crystal	space group	theory	Sn–neighbour distance averaged over the 6 closest atoms [Å]
PbSn5S2Se2Te2	Amm2	HSE	3.076